r2SCAN meta-GGA run on Ga3InP2Sb2 (I-4m2, tetragonal) finished: energy relative to the Cmm2 order = 13.43 meV/atom
HSE06 hybrid DFT run on Cu3Se2Te2V (I-4m2, tetragonal) finished: energy relative to the Cmm2 order = 5.083 meV/atom
r2SCAN meta-GGA run on MoO8V2 (P1, triclinic), Cm ordered phase (remark: doubtful: a label or description may not fit the structure that was computed) finished: energy relative to the Cmm2 order = 14.78 meV/atom
HSE06 hybrid DFT run on AlIn3P2Sb2 (C2, monoclinic) (remark: doubtful: it includes the strain energy of another functional's geometry) finished: energy relative to the Cmm2 order = 7.327 meV/atom
r2SCAN meta-GGA run on Li3NbS2Se2 (Cc, monoclinic), ordered Cc structure with 67% unlike-atom pairs (remark: doubtful: a label or description may not fit the structure that was computed) finished: energy relative to the Cmm2 order = 0.998 meV/atom
optB88-vdW run on Ga2In2P3As (I-4m2) (remark: doubtful: it includes the strain energy of another functional's geometry) finished: energy relative to the Cmm2 order = 12.25 meV/atom
DFT (PBEsol) run on As3Ga2In2P (Cc, monoclinic), ordered P1 structure with 58% unlike-atom pairs finished: energy relative to the Cmm2 order = 4.773 meV/atom